{"formula": "triclinic Sc3In3Sb2Te4", "sg": "P-1, #2", "xc": "DFT-PBEsol", "remark": "doubtful: the cell and its end members may not have kept one structure", "mixing energy relative to Sc3SbTe2 and In3SbTe2 in the C2/c structure [meV per atom]": 24.07}